DFT results

We ran DFT-r2SCAN on orthorhombic Zn4PtPdY6 in Pmmm (superlattice with 2/2 periodicity) and found that its mean separation ⟨d⟩ between platinum and its 8 closest neighbors is 3.015 Å.